DFT results

an N dangling bond (backed by two Si) near the interface of Si3N4 on the polar faces of GaN, 2.4 Å into the amorphous Si3N4 from interface 2, the N face, (000-1), of GaN against Si3N4, total charge +1, reaction: N-H + H on an anion → bare N + H2 by HISS (remark: one path at one site in one model; HSE06 and r2SCAN have different tops; not checked against measurements) => energy of the transition state measured from the separated neutral dangling bond, H2 gas molecule and hole at the top of the GaN valence band -0.62 eV